Computed values

compound  method  spacing [Å]
In(101) on C(110) (diamond structure)  r2SCAN+rVV10  1.95
Ni(111)/MgTiO3(0001) interface  r2SCAN+rVV10  2.20
Ni(111)/C49-structured TiSi2(001) interface  r2SCAN+rVV10  1.85
Pt3Sn(111) on Mg2SiO4(100) (olivine structure)  r2SCAN+rVV10  2.27
Cu(001)/Sb2O3(100) interface  r2SCAN+rVV10  2.27
Al3Sc(111) on TaN-ended Ta2N(10−11) (ε-Fe2N structure)  r2SCAN+rVV10  1.60
Zn(0001)/KTaO3(110) interface  r2SCAN+rVV10  2.40
Pd(001)/Y2SiO5(001) interface  r2SCAN+rVV10  1.78
Cu3Au(111)/baddeleyite-structured ZrO2(001) interface  r2SCAN+rVV10  1.94
Fe(110)/diamond-structured C(111) interface  r2SCAN+rVV10  1.87
Au(001)/Y2SiO5(−111) interface  r2SCAN+rVV10  1.77
Co(0001)/RuB2(110) interface  r2SCAN+rVV10  1.64
Cd(0001)/YF3(111) interface  r2SCAN+rVV10  2.37
Pd(111)/LiTaO3(11−20) interface  r2SCAN+rVV10  1.72
Ta(110)/Hf-terminated SrHfO3(101) interface  r2SCAN+rVV10  2.24
RuAl(110) on HfO2(111) (baddeleyite structure)  r2SCAN+rVV10  2.01
Au(001)/YOF(0001) interface  r2SCAN+rVV10  2.68
Pd(001) on TiSi-ended Ti5Si3(10−11) (Mn5Si3 structure)  r2SCAN+rVV10  0.95
AgMg(110) on Sr-ended SrHfO3(101) (orthorhombic perovskite structure)  r2SCAN+rVV10  2.79
Al(111)/SnO2(101) interface  r2SCAN+rVV10  0.79
Ni(111)/brookite-structured TiO2(110) interface  r2SCAN+rVV10  1.74
Pd(111) on ZrO2(100) (polar orthorhombic hafnia structure)  r2SCAN+rVV10  1.73
Sn(100)/BaO(110) interface  r2SCAN+rVV10  2.66